DFT results

1. Pt3Ni (space group P63/mmc), at 8 GPa: SCAN N(E) within ~0.2 eV of E$_{F}$ 1.075 states/eV per atom, spin polarisation near the Fermi level -29.68 %, highest spin magnetic moment among all atomic sites 0.992 μB
2. Fe$_{3}$N$_{2}$ (space group #167), spins parallel: PBEsol+SOC N(E) within ~0.2 eV of E$_{F}$ 1.020 states/eV per atom, highest spin magnetic moment among all atomic sites 0.458 μB, maximum absolute site-resolved orbital moment m$_{orb}$ 0.002 μB
3. Zr2MnHg (space group P4/mmm), at 7.5 GPa: r2SCAN N(E) within ~0.2 eV of E$_{F}$ 0.759 states/eV per atom, Fermi-surface average of v$_{F}$ 3.251 10⁵ m/s
4. ScCrC2 (space group P4/nmm): PBEsol+SOC N(E) within ~0.2 eV of E$_{F}$ 0.549 states/eV per atom
5. MnRbTe$_{2}$ (space group #119): HSE06 N(E) within ~0.2 eV of E$_{F}$ 0.230 states/eV per atom, spin polarisation near the Fermi level 100 %, highest spin magnetic moment among all atomic sites 4.283 μB
6. Al$_{3}$Cu$_{2}$Rh (space group #123), on the lattice of Ru2RhAl3: r2SCAN N(E) within ~0.2 eV of E$_{F}$ 0.312 states/eV per atom
7. CaCuO$_{2}$ (space group #123): LAK N(E) within ~0.2 eV of E$_{F}$ 0.181 states/eV per atom, Fermi-surface average of v$_{F}$ 6.589 10⁵ m/s
8. TiRu2Al5 (space group P2/m), on the lattice of TiNi2Al5: HSE06 N(E) within ~0.2 eV of E$_{F}$ 0.463 states/eV per atom
9. CoCuPd$_{2}$Sn$_{4}$ (space group #156), on the lattice of CoAu2CuSn4: r²SCAN+rVV10 N(E) within ~0.2 eV of E$_{F}$ 0.567 states/eV per atom
10. Al$_{5}$CoRh (space group #160): r2SCAN N(E) within ~0.2 eV of E$_{F}$ 0.410 states/eV per atom, spin polarisation near the Fermi level -19.37 %, highest spin magnetic moment among all atomic sites 1.015 μB
11. Cu$_{2}$GeNdP (space group #107): HSEsol N(E) within ~0.2 eV of E$_{F}$ 0.307 states/eV per atom, spin polarisation near the Fermi level 15.57 %, highest spin magnetic moment among all atomic sites 3.054 μB
12. MoNi4 (space group I4/m), -2% biaxial strain in the (110) plane: r2SCAN N(E) within ~0.2 eV of E$_{F}$ 0.924 states/eV per atom, strain energy 10.77 meV atom⁻¹, average in-plane stress (tensile positive) -7.723 GPa
13. Ni$_{4}$Ru (space group #71): r2SCAN (remark: doubtful: the average over energy may be far from the value at the Fermi level itself, and can even change the other way) N(E) within ~0.2 eV of E$_{F}$ 1.460 states/eV per atom
14. Ag$_{8}$Al (space group #139): PBEsol (remark: doubtful) N(E) within ~0.2 eV of E$_{F}$ 0.305 states/eV per atom
15. Pt3Ag5 (space group Cmmm): HSE06 N(E) within ~0.2 eV of E$_{F}$ 0.350 states/eV per atom
16. InTe (space group #225), -2.4% uniaxial strain along [111]: AM05 N(E) within ~0.2 eV of E$_{F}$ 0.468 states/eV per atom, Fermi-surface average of v$_{F}$ 9.851 10⁵ m/s, strain energy 2.085 meV atom⁻¹, uniaxial normal stress (compression negative) -0.961 GPa
17. BaGeNi$_{2}$ (space group #194): HSE06 N(E) within ~0.2 eV of E$_{F}$ 0.616 states/eV per atom
18. Ga$_{5}$IrTi (space group #123): mBEEF N(E) within ~0.2 eV of E$_{F}$ 0.434 states/eV per atom
19. C$_{2}$Ge$_{2}$Si (space group #12): SOGGA N(E) within ~0.2 eV of E$_{F}$ 0.246 states/eV per atom
20. BaAuP (space group P-6m2): TPSS N(E) within ~0.2 eV of E$_{F}$ 0.134 states/eV per atom
21. InPd$_{3}$ (space group #221): WC N(E) within ~0.2 eV of E$_{F}$ 0.789 states/eV per atom, Fermi-surface average of v$_{F}$ 3.555 10⁵ m/s, Voigt–Reuss–Hill shear modulus 46.03 GPa, Hill-averaged Young's modulus 126.6 GPa, C$_{11}$ 196.9 GPa, C$_{12}$ 154.2 GPa
22. Co$_{4}$PtTi (space group #216), -1% biaxial strain in the (111) plane: LDA N(E) within ~0.2 eV of E$_{F}$ 1.656 states/eV per atom, spin polarisation near the Fermi level -58.13 %, highest spin magnetic moment among all atomic sites 1.202 μB, MAE per atom (> 0 for easy axis) 0.051 meV atom⁻¹, uniaxial magnetocrystalline anisotropy constant K$_{u}$ (positive for easy axis) 0.726 MJ/m³, m$_{L}$ (most magnetic element) 0.032 μB
23. La$_{3}$MgRu (space group #221), -0.5% biaxial strain in the (001) plane: PBEsol N(E) within ~0.2 eV of E$_{F}$ 0.940 states/eV per atom, strain energy 0.530 meV atom⁻¹, average in-plane stress (tensile positive) -0.479 GPa
24. CeGa (space group #63), +2% biaxial strain in the (001) plane: rMS-RPBEl N(E) within ~0.2 eV of E$_{F}$ 1.895 states/eV per atom, Fermi-surface average of v$_{F}$ 1.075 10⁵ m/s, spin polarisation near the Fermi level 68.75 %, highest spin magnetic moment among all atomic sites 0.833 μB